Calculated properties

DFT-r2SCAN gives the intermetallic TiV2Mn(100) surface [Immm] (slab thickness = 5.8 Å) (remark: doubtful) a surface energy of 2.2 J/m2. BLYP gives the (010) surface plane of Tl2HfSe3 (thallium hafnium selenide) [P2_1/m] (slab thickness = 4.0 Å) (remark: doubtful: it includes the strain energy of another functional's geometry) a surface energy of 0.0 J/m2. WC predicts that the (10-10) surface plane of BaTlSb (barium thallium antimonide) [P6_3mc] (slab thickness = 12.6 Å) (remark: doubtful: it includes the strain energy of another functional's geometry) has a surface energy of 0.7 J/m2. DFT-PBEsol gives the intermetallic Zr2Pd4ZnAl(10-10) surface [P-3m1] (slab thickness = 11.1 Å) a surface energy of 2.2 J/m2. DFT-r2SCAN predicts that the (100) surface of CaPd2PAs [I4mm] (8.4 Å film) has a surface energy of 0.9 J/m2. DFT (LDA) gives the Br2O2Pb4S(010) surface [C2/m] (slab thickness = 4.1 Å) (remark: doubtful: it includes the strain energy of another functional's geometry) a surface energy of 0.4 J/m2. DFT-HSE06 gives the (100) surface of YZn2Ga2 [P4/nmm] (6.1 Å film) (remark: doubtful: it includes the strain energy of another functional's geometry) a surface energy of 1.2 J/m2. DFT-r2SCAN gives the (110) surface plane of NaPbIrH6 (sodium lead iridium hydride) [F-43m] (slab thickness = 5.2 Å) a surface energy of 0.2 J/m2. DFT-PBEsol predicts that the (100) surface plane of In2GaTe3 (indium gallium telluride) [I4/mmm] (slab thickness = 6.4 Å) has a surface energy of 0.4 J/m2. DFT-r2SCAN predicts that the (10-10) surface plane of Ti2Mn3Si (titanium manganese silicide) [P6_3/mmc] (slab thickness = 4.1 Å) (remark: doubtful) has a surface energy of 2.1 J/m2. DFT-r2SCAN predicts that the intermetallic Cr5Co(100) surface [Cmmm] (slab thickness = 4.0 Å) (remark: doubtful: it includes the strain energy of another functional's geometry) has a surface energy of 3.6 J/m2. PET-OMat-S (machine-learned potential) gives the (11-20) surface plane of NbW2AlN4 (niobium tungsten aluminum nitride) [P3m1] (slab thickness = 7.5 Å) a surface energy of 1.3 J/m2.